DFT results

HSE06 ΔSCF on r²SCAN+rVV10 geometries gives an F atom (in F3Si; bonded to Si, and to Zr of the surface) of reacted SiF4 (split into F3Si (on O and Zr) and F (on Zr)) on bare monoclinic ZrO2(-111) (coverage 0.75 per nm²) (remark: not checked against measurements; other products may be lower) a ΔE$_{B}$(F 1s) relative to Si-bonded F in SiF$_{4}$ gas of -1.71 eV.
RPBE on rescaled rev-vdW-DF2 geometries predicts that a single nickel solute atom on a substitutional site 4.3 Å below the (111) surface of rhodium (remark: the same calculation in rev-vdW-DF2 missed its lab check on pure metals) has a substitution energy E$_{sub}$ (Ni from FM bulk Ni, Rh to bulk Rh) of 0.25 eV.
DFT (PBEsol) gives niobium tin carbide MAX phase (remark: not checked against measurements) a ballistic-limit conductance per cross-sectional area, current crossing the (0001) plane of 0.479 ×10¹⁵ S/m², a ballistic-limit conductance per cross-sectional area, current crossing the (10-10) plane of 0.751 ×10¹⁵ S/m², a ballistic-limit conductance per cross-sectional area, current crossing the (11-20) plane of 0.741 ×10¹⁵ S/m², a ballistic-limit conductance per cross-sectional area, current crossing the (10-11) plane of 0.745 ×10¹⁵ S/m² and a ballistic conductance per area, mean over all planes of 0.678 ×10¹⁵ S/m².
ωB97M-V/SMD//B3LYP-D4 gives the fourth intermediate in the aqueous cleavage of the Si-O bond of Si(OH)3-OGa(OH)2(H2O) (a cluster model of a silicate of Ga) by HF with H3O⁺ (3 further explicit waters, etchant at 1 mol/L, its parts already together, associative path; at this point: adduct) a Si(central)–O(leaving) Wiberg index of 0.44, an IAO partial charge of the central Si of 1.93 e, a charge of the departing O atom in the intrinsic atomic orbital basis of -0.83 e and a Wiberg bond order of the new Si–F bond of 0.51.
B3LYP-D4/C-PCM gives the first intermediate in the aqueous cleavage of the Si-N bond of Si(OSiH3)2(NH2)-NHSiH3 (a cluster model of silicon oxynitride) by acid hydrolysis with H3O⁺ (3 further explicit waters, etchant at 1 mol/L, associative path; at this point: adduct) a Si–N(leaving group) distance of 1.731 Å.
HSE06 on r²SCAN+rVV10 geometries predicts that w-GaN:B with B at 4.17% of cation sites ((0001) epitaxial film, +2% biaxial strain, alloy modeled by one Ga$_{46}$B$_{2}$N$_{48}$ SQS, polarization reversal of 48 formula units along the lowest path found without constraints) has a computed VBM–CBM gap (at the transition state) of 3.00 eV.
r2SCAN meta-GGA gives CrB-type vanadium monoboride (remark: not checked against measurements) a V-d fraction of the projected DOS at the Fermi energy of 93 %, a PDOS_B-s(E$_{F}$)/ΣPDOS(E$_{F}$) of 1 % and a B p-state weight in the summed PDOS at E$_{F}$ of 6 %.
r²SCAN+rVV10 gives a C atom (bonded to H, 2 C and Y; C-C 1.41 to 1.42 Å, C-Y 2.65 Å; one of 6 alike) of gaseous tris(methylcyclopentadienyl)yttrium (Y(MeCp)3) (in the isolated-molecule limit) a C-H bond distance of 1.08 Å.
RPBE on rescaled rev-vdW-DF2 geometries predicts that substitutional Br at the Ta site 4.0 Å below the Al-terminated Al$_{3}$Ta(110) surface (Br displaced from the lattice site after relaxation) (remark: the same calculation in rev-vdW-DF2 missed its lab check on pure metals) has a formation energy of substitutional Br on the Ta site relative to HBr(g) − 1/2 H$_{2}$(g) and Ta(s) of 3.74 eV.
r²SCAN-D4//ωB97X-D3(BJ) gives gaseous Co(EtCp)H (name: (ethylcyclopentadienyl)hydridocobalt) (remark: the doublet is spin-contaminated, so the true gap may differ much) a doublet–quartet electronic energy gap (E$_{D}$ − E$_{Q}$) of 0.33 eV.
HSE06 on r²SCAN geometries predicts that a Ga atom (bonded to 4 O; 3.96 Å from the defect) at an O vacancy (charge +2; the missing O was bonded to 2 Ga and 2 Zn; nearest metals Ga at 1.8 Å, Ga at 2.4 Å, Zn at 2.5 Å, Zn at 2.8 Å and Zn at 2.8 Å) in amorphous Ga-Zn oxide (Ga:Zn = 1:1) (remark: such values missed their lab check; a learned potential made the glass; includes a lasting rearrangement of the glass) has a ⁷¹Ga quadrupolar coupling constant C_Q of -15.4 MHz.
HSE06 on r²SCAN geometries gives an In atom (neighbours O at 2.10, 2.12, 2.13 and 2.23 Å; H at 1.79 Å; nearest metal In at 3.27 Å; 1.79 Å from the defect) at an O vacancy holding one H (charge -1; as H on metal; the missing O was bonded to 2 In and 1 Ga; nearest metals In at 1.8 Å, In at 2.2 Å, Ga at 2.9 Å, Ga at 3.2 Å and Ga at 3.2 Å) in amorphous ternary oxide containing indium and gallium in a mole ratio of 2 to 1 (remark: such values missed their lab check, which had only other elements; a learned potential made the glass; it may ionize in a larger cell; metals trap two of the electrons, and in HSE06 such forms are almost never as stable as charge +1) a nuclear quadrupole interaction constant C_Q(¹¹⁵In) of -209 MHz and an EFG asymmetry parameter η of 0.61.
ωB97M-V//ωB97X-D3(BJ) predicts that the gas-phase dissociation Zr(SiH3)(OMe)3⁺ → Zr(SiH3)(OMe)2 + OCH3⁺ (rearranged) (remark: not checked against measurements) has a dissociation energy at 0 K of 4.50 eV.
r²SCAN+rVV10 gives polar orthorhombic (Pca21) HfO$_{2}$ with In on 3.12% of the cation sites and Ta on 3.12% of the cation sites (σ = 0, single SQS configuration, Hf$_{30}$InTaO$_{64}$) (remark: not checked against measurements) a bulk modulus K (VRH) of 226 GPa and a shear modulus (Voigt–Reuss–Hill average) of 119 GPa.
LC-ωPBE-D3(BJ)/SMD//B3LYP-D4 gives neutral aqueous hydrolysis of Si(OH)$_{3}$–OSiH$_{3}$ (a cluster mimicking SiO$_{2}$) at the Si–O bond (2 additional explicit water molecules, pure water, associative pathway, not the lowest one found) (remark: this method missed its lab check) an overall free-energy barrier ΔG‡ (25 °C, largest climb from the reactants or any earlier minimum) of 96.3 kJ/mol.
rev-vdW-DF2//r²SCAN+rVV10 predicts that the reaction Cl(g) → Cl(surface) on initially clean NiSi(010) (Pnma setting, b the shortest axis) after adsorption of 10.6 Cl/nm² (lateral cell area of 1.13 nm²) (remark: not checked against measurements; a rebuilt layer, which a real surface needn't reach; the starting surface has a lower form) has an average reaction energy from zero to this coverage of -3.27 eV.
r2SCAN meta-GGA predicts that an O atom (bonded to 1 In and 2 Ga; 3.61 Å from the defect) at an O vacancy holding one H (charge +1; as H on metal; the missing O was bonded to 2 In and 1 Zn; nearest metals In at 2.0 Å, In at 2.1 Å, Zn at 2.2 Å, Zn at 3.1 Å and Ga at 3.2 Å) in low-density amorphous structure of InGaZnO$_{4}$ at 5.24 grams per cubic centimetre (remark: not checked against measurements; a learned potential made the glass; without the cell's charged background, about 0.2 eV higher per unit of positive charge; with the core hole its sign may differ) has an initial-state O 1s binding energy relative to the average for oxygen in the defect-free film of 0.10 eV and a ΔE$_{B}$(O 1s, initial state) with respect to the same site in the defect-free cell of 0.03 eV.
RPBE//r²SCAN+rVV10 gives the reaction Al(C2H5)* + F* + Zn(C2H5)2(g) → Al(C2H5)2* + ZnF(C2H5)(g) at a top Al atom (originally bonded to 2 O and 2 F) on amorphous Al2O3 with 7.2 F per nm² (1.11 nm² cell) (remark: not checked against measurements; a state may be metastable; one patch of a glass that a learned potential made; the surface is metastable, as it has a lower form) a reaction energy for uptake of the ligand of 1.03 eV.
r²SCAN+rVV10 predicts that an N atom (bonded to 2 C and Hf; one of 2 alike) of intact adsorbed Hf(NEtMe)4 on clean monoclinic HfO$_{2}$(-111) slab (areal coverage of 0.76 per square nanometer) has a minimum N–C bond length of 1.45 Å, a longest N–C bond of 1.46 Å, a N-Hf bond distance of 2.09 Å and a height above the topmost non-hydrogen atom of the adsorbate-free surface of 2.7 Å.
r2SCAN meta-GGA predicts that an O atom (neighbours Ga at 1.85 Å (which has 5 O), In at 2.12 Å (5 O), In at 2.12 Å (4 O); 3.27 Å from the defect) at an O vacancy (charge +1; the missing O was bonded to 3 In and 1 Zn; nearest metals In at 1.9 Å, In at 2.1 Å, In at 2.7 Å, Zn at 2.7 Å and In at 3.6 Å) in amorphous In-Ga-Zn oxide (In:Ga:Zn = 5:1:3) (remark: not checked against measurements; a learned potential made the glass; it may ionize in a larger cell; this form is never the stable one in HSE06) has an A$_{iso}$(¹⁷O) of -37.3 MHz, a ¹⁷O hyperfine tensor eigenvalue closest to zero of -27.1 MHz, an intermediate-magnitude principal value of the ¹⁷O hyperfine tensor of -27.2 MHz and a ¹⁷O HFC tensor principal value of greatest magnitude of -57.6 MHz.
r2SCAN meta-GGA gives Be at the Cu position in cuprite (cuprous oxide) a Bader charge on Be for defect charge state q = +1 of 1.70 e and a Bader charge on Be for defect charge state q = -1 of 1.69 e.
ωB97M-V//ωB97X-D3(BJ) gives gaseous GeMe3(SMe) (name: (methanethiolato)trimethylgermane) a weight of S-centered 3p orbitals in the vertical-ionization hole orbital of 85 %, a weight of C-centered 2p orbitals in the vertical-ionization hole orbital of 8 %, a weight of H-centered 1s orbitals in the vertical-ionization hole orbital of 5 % and a root-mean-square orbital radius r$_{rms}$ of the electron removed by vertical ionization of 1.6 Å.
ωB97M-V//ωB97X-D3(BJ) gives the reaction (CF$_{3}$)$_{2}$CO(g) + e⁻ → CF$_{3}$C(O)CF$_{2}$(g) + F⁻(g) (parent molecule: hexafluoroacetone) (remark: not checked against measurements) a 0 K thermochemical limit for the reaction of 1.38 eV.
PBEsol (partly with r²SCAN force constants) + T-matrix and Boltzmann transport gives Ge at the C position in 3C-silicon carbide (defect conc. 1E20/cm³, charge 0) (remark: the same calculation in r2SCAN missed its lab check) a mean phonon relaxation rate due to defect scattering at 2 THz of 0.59 ns⁻¹, a mean phonon relaxation rate due to defect scattering at 3 THz of 5.4 ns⁻¹, a mean phonon relaxation rate due to defect scattering at 4 THz of 62 ns⁻¹, a mean phonon relaxation rate due to defect scattering at 6 THz of 140 ns⁻¹, a mean phonon relaxation rate due to defect scattering at 8 THz of 120 ns⁻¹ and a mean phonon relaxation rate due to defect scattering at 12 THz of 95 ns⁻¹.